First-principles data

crystal & system & functional & lowest Wiberg bond order from Hf to the ligand's carboxyl O & highest Wiberg bond order from Hf to the ligand's carboxyl O & Wiberg bond order from Hf to the ligand's ring N & lowest Wiberg bond order from Hf to hydroxide & highest Wiberg bond order from Hf to hydroxide & lowest Wiberg bond order from Hf to water \\
\hline
aqueous [Hf(C7H3NO4)(OH)2(H2O)2] & pentagonal bipyramidal, singlet, ligand bound by 2 carboxyl O and 1 ring N; ligand, in any protonation state: dipicolinate & ωB97M-V/SMD//B3LYP-D4 with no outer waters & 0.42 & 0.47 & 0.36 & 0.79 & 0.90 & 0.32 \\